Simulation summary

crystal & symmetry & system & method & remark & result \\
\hline
Pd2Al3 & P-3m1 & free-standing 1.03 nm thick (0001) film, 10 atomic layers, both faces Al-terminated and cut 1.02 Å above the next Pd layer & PBEsol + non-self-consistent spin-orbit coupling on rescaled r2SCAN geometries & - & density of states at the Fermi level 0.198 states/(eV atom) \\
HfZrO$_4$ & Pc & complex of a Sc-on-Hf substitution and a missing O atom, polar orthorhombic phase, Hf and Zr in alternate (001) planes, charge +2, spin 1/2, on the O site with 2 Hf and 1 Zr at a mean 2.11 Å, about C1 symmetry, nucleus: O with 2 Zr at 2.02 to 2.30 Å and 1 Hf at 2.11 Å, 2.54 Å from the atom with the most spin & PBEsol on HSE06 geometries & - & ¹⁷O isotropic hyperfine coupling constant -10.5 MHz; ¹⁷O anisotropic HFCC A$_{aniso}$ (A∥ = A$_{iso}$ + 2A_aniso) -24.5 MHz; spin density integrated over the atom's Voronoi cell 0.158 electrons \\
tetragonal SrTiO$_3$ & - & Tc-on-Ti substitution, charge +2, spin 1/2, about C1 symmetry, nucleus: Sr with 12 O at 2.65 to 2.87 Å, 3.42 Å from the atom with the most spin & HSE06 & some of the distortion may be the host's own; the isotropic part lacks core polarization & ⁸⁷Sr Fermi contact constant a -0.68 MHz; ⁸⁷Sr anisotropic hyperfine coupling b (A∥ = a + 2b) -0.16 MHz \\
rutile GeO$_2$ & P4$_2$/mnm & Pt-on-Ge substitution, spin magnetic moments of 1 and 0 μB in charge states +1 and 0, respectively & HISS & such values missed their lab check & vertical emission energy for radiative electron capture at charge state +1 3.47 eV; E$_{opt}$ (vertical), hole photoionization to the valence band from charge +1 1.57 eV \\
B1 PbS & - & Li-on-Pb substitution & HSE06 + a hydrogenic model with r2SCAN's band mass & spin-orbit coupling matters here, and is left out; this method missed its lab check & acceptor ionization energy (0/-) 0.00 eV; transition level ε(0/-) measured down from the CBM 0.80 eV \\
reduced-density amorphous InGaZnO$_4$ (ρ = 5.24 g cm⁻³) & - & Zn atom (bonded to 4 O; 3.34 Å from the defect) at an O vacancy (charge +2; the missing O was bonded to 1 In, 1 Ga and 1 Zn; nearest metals Ga at 2.4 Å, In at 2.5 Å, Zn at 2.6 Å, Ga at 2.8 Å and Zn at 3.3 Å) & r2SCAN & not checked against measurements; a learned potential made the glass; without the cell's charged background, about 0.2 eV higher per unit of positive charge; with the core hole its sign may differ & Zn 1s binding energy shift without final-state effects, relative to the Zn average in the defect-free film -0.12 eV; Zn 1s binding energy shift without final-state effects, relative to the same atom in the absence of the defect 0.01 eV \\
bimolecular gas-phase exchange Al(CH$_3$)$_2$Cl + BCl$_3$ → Al(CH$_3$)Cl$_2$ + BCl$_2$CH$_3$ & - & - & transition-state theory with Eckart tunneling on ωB97M-V//ωB97X-D3(BJ) & not checked against measurements & log10 of the high-pressure-limit rate constant (cm³ molecule⁻¹ s⁻¹) at 100 °C -17.1; log10 of the high-pressure-limit rate constant (cm³ molecule⁻¹ s⁻¹) at 200 °C -16.6; log10 of the high-pressure-limit rate constant (cm³ molecule⁻¹ s⁻¹) at 300 °C -16.3; log10 of the high-pressure-limit rate constant (cm³ molecule⁻¹ s⁻¹) at 400 °C -16.0 \\
cyclo[CH(SiI$_3$)CHCHCHCH]* → (Cp)* + SiI$_3$* over ZrSi$_2$(021) with Si termination, indexed with c < a < b & - & - & RPBE//rev-vdW-DF2 & not checked against measurements & energy change of the surface reaction, each species adsorbed on its own -0.38 eV \\
amorphous gallium-zinc oxide (1:5 Ga:Zn) & - & Zn atom (bonded to 4 O at 1.91 to 2.05 Å), pristine, quenched model 7 & r2SCAN with semicore states & such values missed their lab check; a learned potential made the glass & nuclear quadrupole coupling constant C_Q of ⁶⁷Zn 23.3 MHz \\
gaseous IrO3 & - & name: iridium trioxide & G0W0@ωB97X-D3(BJ)//ωB97X-D3(BJ) & not checked against measurements & E$_B$ of occupied level 1 (numbered from the HOMO, degenerate levels grouped) 10.6 eV; E$_B$ of occupied level 2 (numbered from the HOMO, degenerate levels grouped) 11.8 eV; E$_B$ of occupied level 3 (numbered from the HOMO, degenerate levels grouped) 12.6 eV; E$_B$ of occupied level 4 (numbered from the HOMO, degenerate levels grouped) 12.7 eV; E$_B$ of occupied level 5 (numbered from the HOMO, degenerate levels grouped) 13.0 eV; E$_B$ of occupied level 6 (numbered from the HOMO, degenerate levels grouped) 13.5 eV \\
monoclinic ZrO$_2$ & - & complex of a C-on-O substitution and a Ga-on-Zr substitution, charge +2, spin 1/2, on the O site with 3 Zr at a mean 2.09 Å, about C1 symmetry, nucleus: Zr with 7 O at 2.05 to 2.30 Å, 3.47 Å from the atom with the most spin & r2SCAN on HSE06 geometries & - & ⁹¹Zr nuclear quadrupole coupling constant (NQCC) -43.4 MHz; spin density integrated over the atom's Voronoi cell 0.013 electrons \\
CoSi2 & Fm-3m & randomly placed Al atoms on Si sites, 12.1 per 100 lattice sites, or 18% of the Si sites & LDA on PBEsol geometries & - & density of states at the Fermi level 0.49 states/(eV atom) \\